Simulation summary

Within DFT-LDA, anti-aligned bilayer PtSe$_2$ under interlayer sliding (initial stacking AbC AcB, final stacking AbC BaC) (biaxial strain of -4%, stacking sequence read from the bottom up, capital letters denote anions) (remark: not checked against measurements; the LDA lacks long-range dispersion) is found to have a binding energy per area between adjacent layers of 14.26 meV/Å².
Within RPBE//rev-vdW-DF2, breakdown of CHC(O)O already adsorbed on copper (111) into CO$_2$* and CH* is found to have an E$_a$ from the adsorbed reactant of 0.60 eV.
Within HISS, N_O in a-InGaZnO$_4$ (cooling rate 3 K/ps) (oxygen site, original nearest neighbors: Ga 1.87 Å, Zn 2.06 Å, In 2.12 Å) (remark: a learned potential made the glass; not checked against measurements, and a related check on crystals missed; a single hole may be bound too weakly; one site in one model) is found to have an effective correlation energy U of 0.00 eV.
Within r2SCAN+rVV10, polar orthorhombic (Pca21) ZrO2 with La on 6.25% of the cation sites and Ta on 6.25% of the cation sites ((001) film at -2% biaxial strain, one quasi-random Zr28La2Ta2O64 cell, single domain, axis 1 the long one and 3 along the polarization as counted from fluorite) is found to have an e33 (clamped-ion) of 0.69 C/m2, an e33, ionic part of -1.98 C/m2 and a clamped-ion component C33 of the elastic tensor of 435 GPa.
An interstitial iron atom in beta-trisilicon tetranitride in P6$_3$/m, hexagonal (charge +2, spin 2, about Ci symmetry, nucleus: Fe with 6 N at 2.38 Å, part of the defect and with the most spin) was studied in PBEsol on HSE06 geometries, where its site spin magnetisation (Voronoi-cell integration) equals 3.532 electrons.
Within r2SCAN on r2SCAN+rVV10 geometries, a Zr atom (bonded to 3 N and 5 C) of intact adsorbed ZrCp(NMe2)3 on bare Rh(111) (coverage 1.01 per nm²) is found to have a ground-state q$_{Bader}$(Zr) of 2.15 e, a final-state Bader charge of Zr, including the core-hole charge of 1.85 e and an adsorbate Bader electron gain in the core-hole state (overstates charge transfer) of 1.00.
gaseous TiCl(OH)2 (name: chlorodihydroxotitanium) was studied in ωB97M-V without VV10//ωB97X-D3(BJ) (remark: not checked against measurements), where its electronic contribution to the mean static polarizability equals 8.57 Å3.
interstitial H near the interface of nitrided SiO2 on 4H-SiC(11-20) (z = 5.5 Å into a-SiO$_2$ (z = 0 at interface 1), nearest bonded atoms 1 O at q = +1 and 1 Si at q = -1) was studied in HSE06 hybrid DFT (remark: one site in one model; its depth differs with its charge; this method missed its lab check), where its thermodynamic charge-state transition energy (+1/-1) measured from the valence band top of 4H-SiC equals 1.94 eV, its E$_C$ − ε(+1/-1) of 4H-SiC equals 1.19 eV, its thermodynamic charge-state transition energy (+1/-1) measured from the valence band top of amorphous SiO$_2$ equals 4.50 eV and its E$_{CBM}$(a-SiO$_2$) − ε(+1/-1) equals 2.97 eV.
the reaction acac* + CH3OH* → Hacac* + CH3O* on Mo(110) (Hacac: acetylacetone (enol), acac: acetylacetonate) was studied in harmonic transition-state theory on r2SCAN+rVV10//rev-vdW-DF2 (remark: the same calculation in rev-vdW-DF2 missed its lab check on barriers; a lower minimum lies just before the saddle), where its 200 °C forward rate constant per site at unit coverages, log10(k/s⁻¹) equals 10.6, its 300 °C forward rate constant per site at unit coverages, log10(k/s⁻¹) equals 10.7 and its 400 °C forward rate constant per site at unit coverages, log10(k/s⁻¹) equals 10.8.
gaseous Ga(OEt) (name: ethoxogallium) was studied in ωB97M-V//ωB97X-D3(BJ) (remark: not checked against measurements), where its ionisation energy (vertical) equals 9.21 eV and its IE_ad equals 8.79 eV.
Within PBEsol ΔSCF on r2SCAN+rVV10 geometries, a surface Si atom (bonded to 3 Co and 2 Si, and to C and Mg of the adsorbate; level with the adsorbate-free surface's top heavy atom) beside intact adsorbed MgCp2 on pristine CoSi$_2$(111) terminated by a complete Si–Co–Si triple layer (surface coverage 0.91 nm⁻²) (remark: its lab check passed, but had no case like this; partly dissociated, with a bond stretched by over 18%) is found to have a Si 2p3/2 core-level binding energy relative to E$_F$ (calibrated against one experimental peak) of 99.47 eV and a Si 2p3/2 BE shift from the substrate signal of -0.11 eV.
An O atom (bonded to C; O-C 1.17 Å; one of 3 alike) of intact adsorbed Mo(CO)6 on adsorbate-free Ir(111) (surface coverage 0.98 nm⁻²) was studied in r2SCAN+rVV10 (remark: at best metastable, as a reacted form is lower), where its height h above the top non-H atom of the adsorbate-free slab equals 2.8 Å.
Within r2SCAN+rVV10, the reaction Zr(acac)3* + F* → Zr vacancy + ZrF(acac)3(g) at a top Zr atom (originally bonded to already come out onto the surface, 6.4 Å from its site, and has 6 F) on fluorinated monoclinic ZrO2(-111), with 18.0 F per nm² (in a rebuilt form of the surface, 1.33 nm² cell) (remark: not checked against measurements; includes a rearrangement of the surface; the surface has many rebuilt forms, and lower ones may exist; the surface is metastable, as it has a lower form) is found to have an etch product desorption energy of 3.89 eV.
a ferroelectric Pca2_1 Hf$_{0.5}$Zr$_{0.5}$O$_2$(001) film sandwiched between Mo(110) electrodes under short-circuit conditions (8-cation-layer monodomain film, cation-ordered, biaxially strained by +2%, sharp interfaces, bcc Mo electrodes strained to the film lattice, P referenced to cubic fluorite) was studied in LDA on r2SCAN+rVV10 geometries (remark: the same calculation in r2SCAN+rVV10 missed its lab check; includes any change in the interface's bonding), where its electron barrier change ΔΦ$_n$ upon polarization switching (away from the electrode minus toward it) equals 0.09 eV.
the gas-phase dissociation InMe2(OiPr) → InMe2 + OiPr was studied in PBE0-D3(BJ)//ωB97X-D3(BJ) (remark: not checked against measurements), where its BDE at 0 K equals 3.27 eV.
SiH$_3$ adsorbate on a clean NiAl(110) substrate (not dissociated, surface concentration 1.08E14 cm-2) was studied in rev-vdW-DF2, where its d$_{min}$(Si_ads-Ni_surf) equals 2.29 Å.
An O atom (bonded to 2 Si at 1.65 to 1.71 Å with an angle of 142°; 2.9 Å from the defect's centre; 1.2 Å into the amorphous SiO2 from the Si/SiO2 interface at the channel's upper face) at a Si dangling bond (backed by three Si) (charge 0; spin moment 1 μB; 1.1 Å into the Si from the Si/SiO2 interface at the channel's upper face) in a stack of (001) silicon with HfO$_2$ over a nitrogen-containing SiO$_2$ interlayer was studied in PBEsol ΔSCF on HSE06 geometries (remark: atoms' shifts narrowly missed their lab check; one small model of the interface), where its initial-state contribution to the O 1s core-level shift relative to the same atom without the defect equals -0.01 eV and its final-state relaxation contribution to the O 1s BE shift vs. the same atom with no defect equals -0.06 eV.
polar orthorhombic ZrO$_2$ (space group Pca2_1) with 6.25% of the cations replaced by La and 3.12% of the anions replaced by H (stress-free, one Zr$_{30}$La$_2$O$_{62}$H$_2$ SQS, monodomain, 1 = long axis, 3 = polarization direction with fluorite as the nonpolar reference) was studied in r2SCAN meta-GGA (remark: not checked against measurements), where its piezoelectric tensor element e33 equals -1.48 C/m2, its piezoelectric tensor element e31 equals -1.94 C/m2, its piezoelectric tensor element e32 equals -1.79 C/m2, its piezoelectric tensor element e15 equals -0.33 C/m2 and its piezoelectric tensor element e24 equals 0.64 C/m2.
Within DD-PBE0 on HSE06 geometries, the boron-nitrogen pair (B$_{\mathrm{Ga}}$–N$_{\mathrm{i}}$) in gallium mononitride (charge 0, spin 1/2, about Cs symmetry, nucleus: Ga with 4 N at 1.92 to 1.94 Å, 2.97 Å from the atom with the most spin) is found to have a ⁶⁹Ga quadrupolar coupling constant C$_Q$ of 11.8 MHz and a site spin magnetisation (Voronoi-cell integration) of 0.001 electrons.
the reactant complex of the gas-phase reaction Hf(N(CH3)2)3Cp + SiH3NHSiH3 → Hf(N(SiH3)2)(N(CH3)2)2Cp + HN(CH3)2 (singlet; second reactant: a molecular model of an imide bridge; surface modeled: silicon nitride) was studied in PBE0-D3(BJ)//ωB97X-D3(BJ) (remark: not checked against measurements), where its H − H(separated reactants) at 298 K equals -35.1 kJ mol⁻¹.
V_O near the a-HfO$_2$/a-SiO$_2$ interface (2.0 Å into the amorphous HfO2 from interface 1, total charge 0, reaction: among the atoms of the O vacancy + H2, a step that breaks Hf-H, Hf-O, Hf-H, Hf-O, Hf-O and Hf-H and forms Hf-O, Hf-H, Hf-O, Hf-O, Hf-O, Hf-O, Hf-H, Hf-H and O-Si) was studied in HISS (remark: one path at one site in one model; a more direct path may be much lower; may include a change elsewhere in the stack; not checked against measurements), where its back-reaction barrier, E$_b$,rev equals 0.53 eV.
Within CCSD(T)//ωB97X-D3(BJ), the gas-phase dissociative ionization e⁻ + GeMeF3 → GeF3 + CH3⁺ + 2 e⁻ (remark: not checked against measurements) is found to have a thermochemical threshold at 0 K of 13.58 eV.
N on O's site next to N on O's site in monoclinic HfO2 in P21/c (charge -1, spin 1/2, on the O site with 4 Hf at a mean 2.20 Å and the O site with 4 Hf at a mean 2.20 Å, about Ci symmetry, nucleus: Hf with 6 O at 2.04 to 2.26 Å and 1 N at 2.17 Å, 2.17 Å from the atom with the most spin, mean of 2 alike) was studied in PBEsol on HSE06 geometries (remark: this charge is never the stable one; the isotropic part lacks core polarization), where its Hf-177 isotropic HFCC equals 12.2 MHz and its axial hyperfine constant b of hafnium-177 with A∥ = a + 2b equals 2.17 MHz.
Within r2SCAN meta-GGA, layered hexagonal (held flat) AlN with Sc on 12.5% of the cation sites (stress-free, one quasi-random Al42Sc6N48 cell) is found to have a lattice parameter a of 3.348 Å and a lattice constant c of 4.190 Å.
Within HSE06 on r2SCAN geometries, an O atom (bonded to 3 In and 1 Zn; 3.88 Å from the defect) at an O vacancy (charge +2; the missing O was bonded to 2 In and 2 Zn; nearest metals Zn at 2.2 Å, Zn at 2.4 Å, In at 2.5 Å, In at 2.7 Å and Ga at 2.9 Å) in In-Ga-Zn oxide (amorphous, 2:1:1 metal atomic ratio) (remark: such values missed their lab check; a learned potential made the glass; includes a lasting rearrangement of the glass) is found to have a NQCC C_Q for ¹⁷O of 1.66 MHz.
Within r2SCAN meta-GGA, the boron-hydrogen pair (B$_{\mathrm{Si}}$–H$_{\mathrm{i}}$) in alpha-quartz silicon(IV) oxide in P3$_2$21, trigonal (charge 0, C1 symmetry, atom: the defect's H, with 1 O as neighbours) is found to have an on-site IFC along the stiffest principal axis (rest of the lattice fixed) of 48.3 eV/Å², an on-site IFC (intermediate axis, other atoms fixed) of 3.21 eV/Å², an on-site IFC (softest axis, other atoms fixed) of 0.56 eV/Å² and a harmonic ZPE(H) − ZPE(D) of 86 meV.
gaseous InMe(OH)2 (name: dihydroxo(methyl)indium) was studied in ωB97M-V//ωB97X-D3(BJ) (remark: not checked against measurements), where its ionisation energy (vertical) equals 10.64 eV, its IE_ad equals 9.54 eV, its adiabatic electron affinity equals 0.76 eV and its vertical detachment energy (VDE) of the anion equals 1.72 eV.
Within PBEsol ΔSCF on r2SCAN+rVV10 geometries, an O atom (in CO2; bonded to C; accepting an H bond from O) of reacted CO2 (inserted into a surface Ge-Si bond) on (100) surface of Si$_{0.5}$Ge$_{0.5}$ with each dimer capped by OH at silicon and H at germanium, the groups alternating sides along the row (surface coverage 0.82 nm⁻²) (remark: not checked against measurements; one random arrangement of the alloy; other products may be lower; less sure, as electrons probably drifted into a level that the hole pulls down) is found to have an O 1s binding energy minus that of O bonded to C in gaseous CO$_2$ of -5.49 eV.
the gas-phase reaction WOCl4(SMe2) → WOCl4 + Me2S was studied in a collision-limit estimate on ωB97M(2)//PBE0-D3(BJ) (remark: not checked against measurements), where its log10 of an upper bound on the high-pressure rate constant in s⁻¹ at 200 °C equals 9.7, its log10 of an upper bound on the high-pressure rate constant in s⁻¹ at 300 °C equals 11.2 and its log10 of an upper bound on the high-pressure rate constant in s⁻¹ at 400 °C equals 12.2.
Within ωB97M-V//PBE0-D3(BJ), the gas-phase reaction BMe2F → BMeF + Me (remark: not checked against measurements) is found to have a bond dissociation enthalpy, ΔH_298 of 450.1 kJ mol⁻¹, a ΔG$_r$ at 298 K and 1 bar of 401 kJ mol⁻¹, a ΔG$_r$ at 500 K and 1 bar of 367 kJ mol⁻¹ and a ΔG$_r$ at 700 K and 1 bar of 333 kJ mol⁻¹.
the gas-phase dissociative electron attachment e⁻ + Cu(OH) → Cu⁻ + OH was studied in B2GP-PLYP-D3(BJ)//ωB97X-D3(BJ) (remark: not checked against measurements), where its thermochemical threshold at 0 K equals 2.05 eV.
Within rev-vdW-DF2, the reaction Rh(C2H4)(Cp)* → Rh(C2H4)* + (Cp)* on Si-terminated MnP-type RhSi(011) (axes b < a < c) (remark: this method missed its lab check; the barrier may be far too high, as the path may not begin at the reactant's lowest pose; DFT didn't follow the whole path) is found to have an E$_a$ from the adsorbed reactant of 0.55 eV.